Calculated properties

GeO$_{8}$Pb$_{5}$ (space group #2), biaxially strained by +1% in the (001) plane; r2SCAN+rVV10 (remark: doubtful); hole conductivity effective mass (directional harmonic mean): 2.038 m0
M'-type lutetium tantalate, +1.5% biaxial (010) strain at constant perpendicular cell length; SCAN; hole conductivity effective mass (directional harmonic mean): 1.395 m0
Rb$_{2}$SnTe$_{4}$Zn (space group #121); r2SCAN; theoretical band gap: 1.07 eV
Mo2TaSe2Te4 (space group P3m1), on the lattice of Mo2VSe2Te4; HSE06; mean density of states in a window of roughly ±0.2 eV centred on E$_{F}$: 0.301 states/eV per atom